DFT results

With DD-RSH-CAM, we obtain for an Au substitutional on Hf in 1T-HfS2 (space group P-3m1, trigonal) (remark: this charge state isn't settled) a r_min(Au–S), charge state q = +1 of 2.44 Å, an Au displacement from the ideal lattice site, charge state +1 of 0.02 Å, a r_min(Au–S), charge state q = 0 of 2.42 Å, an Au displacement from the ideal lattice site, charge state 0 of 0.00 Å, a r_min(Au–S), charge state q = -1 of 2.40 Å and an Au displacement from the ideal lattice site, charge state -1 of 0.00 Å. Calculations on interstitial Au in Zn4SeS3 (space group P-43m) (an ordered alloy) with hybrid DFT (HSE06) yield a r_min(Au–S), charge state q = +1 of 2.27 Å and a r_min(Au–Zn), charge state q = -1 of 2.42 Å.